Simulation summary

O vacancy in the near-interface region of amorphous HfO2 on a single WS2 layer, 3.2 Å into the amorphous HfO2 from interface 1, total charge 0, reaction: among the atoms of the O vacancy + H2, a step that breaks Hf-H and forms Hf-H | r2SCAN+rVV10 (remark: one path at one site in one model; a more direct path may be much lower; a doubtful saddle; no saddle lies above both ends; not checked against measurements) | reverse barrier 1.38 eV
sapphire (aluminum oxide), interstitial H next to Mg at the Al position, net magnetization 1 μB (q = +1), 0 μB (q = 0), metastable geometry for q = +1 | HISS (remark: one charge is never the lowest (negative U); this method missed its lab check) | donor level (1+/0) above E_v 0.76 eV | donor level (1+/0) below E_c 8.69 eV